Calculated properties

Hf$_{2}$IrCu in Fm-3m, on the lattice of Hf2FeCu; sX-LDA; density of states within about 0.2 eV of the Fermi level: 0.579 states/eV per atom; mean Fermi velocity: 4.439 10⁵ m/s
Ru$_{2}$NiAl$_{3}$ in P4/mmm, on the lattice of Ru2RhAl3; MS-PBEl; density of states within about 0.2 eV of the Fermi level: 0.523 states/eV per atom